* amorphous-phase InGaZnO4, O atom (bonded to 1 Ga and 3 Zn; 3.52 Å from the defect) at interstitial H (charge -1; as H on metal; nearest metals Zn at 1.7 Å, In at 1.9 Å, Zn at 2.4 Å, In at 3.1 Å and Ga at 3.5 Å): r2SCAN (remark: such values missed their lab check; a learned potential made the glass; usually not the lowest form at this charge) ¹⁷O C_Q 2.06 MHz, η (EFG) 0.71
* amorphous In-Zn-O with In:Zn = 1:1, O atom (bonded to 2 In and 1 Zn; 3.65 Å from the defect) at interstitial H (charge -1; as a hydroxyl; nearest metals In at 2.6 Å, Zn at 2.6 Å, In at 2.6 Å, Zn at 2.7 Å and In at 2.9 Å): HSE06 on r²SCAN geometries (remark: such values missed their lab check; a learned potential made the glass; it may ionize in a larger cell; metals trap two of the electrons, and in HSE06 such forms are almost never as stable as charge +1; the sign means little, as η is near 1) ¹⁷O C_Q -6.30 MHz
* amorphous In-Ga-Zn oxide (In:Ga:Zn = 4:2:3), O atom (bonded to 3 In and 1 Zn; 3.62 Å from the defect) at an O vacancy (charge +2; the missing O was bonded to 3 In and 1 Ga; nearest metals In at 2.0 Å, In at 2.4 Å, In at 2.7 Å, Ga at 2.9 Å and In at 3.2 Å): r2SCAN (remark: such values missed their lab check; a learned potential made the glass) ¹⁷O C_Q -1.86 MHz, η (EFG) 0.69
* amorphous In-Zn oxide (In:Zn = 1:3), O atom (bonded to 2 In and 2 Zn at 1.94 to 2.18 Å), defect-free, quenched sample 2: r²SCAN with semicore states (remark: such values missed their lab check; a learned potential made the glass) ¹⁷O C_Q 2.31 MHz
* amorphous multicomponent oxide with In, Ga and Zn cations in a mole ratio of 2:1:1, O atom (bonded to 1 In, 1 Ga and 1 Zn at 1.94 to 2.10 Å), no defects, quench #1: LAK on r²SCAN geometries (remark: such values missed their lab check; a learned potential made the glass) ¹⁷O C_Q -2.18 MHz
* amorphous In-Ga-O with In:Ga = 1:1, O atom (bonded to 1 In and 2 Ga; 3.55 Å from the defect) at interstitial H (charge -1; as a hydroxyl; nearest metals Ga at 2.4 Å, Ga at 2.5 Å, In at 2.7 Å, In at 2.7 Å and Ga at 2.7 Å): r2SCAN (remark: such values missed their lab check; a learned potential made the glass; metals trap two of the electrons, and in HSE06 such forms are almost never as stable as charge +1; includes a lasting rearrangement of the glass) ¹⁷O C_Q 4.83 MHz, η (EFG) 0.56
* amorphous In-Zn-O with In:Zn = 1:5, O atom (bonded to 4 Zn; 3.73 Å from the defect) at an O vacancy (charge +2; the missing O was bonded to 4 Zn; nearest metals Zn at 1.7 Å, Zn at 2.1 Å, Zn at 2.9 Å, Zn at 2.9 Å and Zn at 3.0 Å): HSE06 on r²SCAN geometries (remark: such values missed their lab check; a learned potential made the glass) ¹⁷O C_Q -1.80 MHz
* amorphous In-Zn-O with In:Zn = 1:2, O atom (bonded to 3 In and 1 Zn; 3.85 Å from the defect) at an O vacancy holding one H (charge +1; as H on metal; the missing O was bonded to 3 In and 1 Zn; nearest metals Zn at 2.1 Å, In at 2.1 Å, In at 2.6 Å, In at 3.1 Å and In at 3.2 Å): LAK on r²SCAN geometries (remark: such values missed their lab check; a learned potential made the glass) ¹⁷O C_Q 4.44 MHz